DFT results

According to r2SCAN+U+rVV10, K2NaVI6 [R-3] has an electron mass (in the ab plane) of 5.3 m_e and an electron mass (along c) of 9.7 m_e.
At the DFT-r2SCAN level, Al4Ta2Zr [I4/mmm, No. 139] shows a states at Fermi level with spin-orbit coupling of 0.21 per eV per atom and a cohesive energy with spin-orbit coupling of 5.42 eV/atom.
At the DFT-r2SCAN level, Co2Ni3 [R-3m, No. 166] shows a log moment slope with log volume of 0.51 and a hydrostatic bulk modulus of 222 GPa.
According to DFT-r2SCAN, BaCaPdO3 [C2/m] has an electron density of states mass of 2.2 m_e, an effective density of conduction states at 300 K of 8.2e+19 per cm³, a distance to the next conduction band of 0.13 eV, a hole mass of 1.7 m_e, a hole density of states mass of 8.1 m_e and an effective density of valence states at 300 K of 5.8e+20 per cm³.
According to DFT-r2SCAN, Au3Pd2Y3 [P-62m, No. 189] has a width of hyperbolic range of 0.00 eV and a mean interband ε2 from 800 to 2500 nm of 35.
At the r2SCAN+U shifted to the HSE06 gap level, MoO7P2 [P21/c, No. 14] shows a refractive index at long wavelengths of 1.78, an electronic permittivity of 3.17, a refractive index at 589 nm of 1.87, a birefringence at long wavelengths of 0.131, a birefringence at 589 nm of 0.183 and an onset of direct absorption at 1 per μm of 1.93 eV.
According to DFT-r2SCAN, AlHfZn [Imma, No. 74] has a log moment slope with log volume of 3.08 and a hydrostatic bulk modulus of 125 GPa.
According to r2SCAN + SOC, CeS2I2 [P-1] has a valence spin splitting of 0.00 meV, a valence spin splitting coefficient α of 0.00 eV Å, a conduction spin splitting of 0.00 meV and a conduction spin splitting coefficient α of 0.00 eV Å.
At the r2SCAN+rVV10 level, AuGe2S2 [C2/m, No. 12] shows a volume of 21.0 Å³ per atom.
According to DFT-r2SCAN, As2GaHf6 [P-62m, No. 189] has a formation energy of -0.76 eV per atom.
At the DFT-r2SCAN level, AgCuPt [I4mm, No. 107] shows an interband ε2 (3 eV) of 9.5 and an interband ε2 (5 eV) of 5.4.
According to DFT-r2SCAN, BiCuO6Sr2 [C2/m, No. 12] has a calculated least direct gap slope with log volume of 1.49 eV and a hydrostatic bulk modulus of 92.8 GPa.
According to DFT-r2SCAN, GaLa6Sn [P4/mmm, No. 123] has an electrons per atom (filled shells, La 5d) of 2.3, a band centre from the Fermi level (filled shells, La 5d) of -1.16 eV, an electrons per atom (filled shells, La 4f) of 0.1, a band centre from the Fermi level (filled shells, La 4f) of -0.84 eV, an electrons per atom (filled shells, Ga 4s) of 1.2 and a band centre from the Fermi level (filled shells, Ga 4s) of -5.63 eV.
At the DFT-r2SCAN level, Gd3Pt4 [R-3] shows a calculated band gap of 0.00 eV.
At the DFT-r2SCAN level, Ta4Nb5W [P4/mmm] shows an electrons per atom (filled shells, Ta 5d) of 3.9, a band centre from the Fermi level (filled shells, Ta 5d) of -1.64 eV, an electrons per atom (filled shells, Nb 4d) of 4.3, a band centre from the Fermi level (filled shells, Nb 4d) of -1.78 eV, an electrons per atom (filled shells, W 5d) of 4.9 and a band centre from the Fermi level (filled shells, W 5d) of -1.92 eV.
According to r2SCAN+rVV10, CsSiTe3Tl [C2/m, No. 12] has a field gradient Vzz (Cs) of 5.01 ×10²¹ V/m², a field gradient's asymmetry (Cs) of 0.32, a quadrupole coupling size (Cs) of 0.415 MHz, a highest NQR line (Cs) of 0.088 MHz, a field gradient Vzz (Tl) of 14.6 ×10²¹ V/m² and a field gradient's asymmetry (Tl) of 0.69.
At the DFT-r2SCAN level, F3NaO8Pr2S2 [C2/c, No. 15] shows a mean electron effective mass of 4.70 electron masses.
At the r2SCAN+rVV10 level, K2SSe2V [P-1, No. 2] shows a formation energy of -1.29 eV per atom.
At the DFT-HSE06 level, Cs3HSe [Pmmn, No. 59] shows a calculated band gap of 3.37 eV.
According to DFT-r2SCAN, Co3Zr4 [C2/m, No. 12] has a nearest neighbours (Zr–Co) of 2.52 Å.
According to DFT-r2SCAN, Ca2Mg(BO3)2 [C2/m] has a mean electron effective mass of 0.98 electron masses.
According to DFT-r2SCAN, Ce2O2Te [I4/mmm] has an electron mass (in the ab plane) of 0.87 m_e and an electron mass (along c) of 3.9 m_e.
According to DFT-r2SCAN, ScZr2 [P6/mmm, No. 191] has a bulk modulus of 84 GPa.
According to DFT-r2SCAN, BaCaPd10 [Pmmm, No. 47] has a nearest neighbours (Pd–Pd) of 2.66 Å, a nearest neighbours (Ca–Pd) of 3.02 Å and a nearest neighbours (Ba–Pd) of 3.17 Å.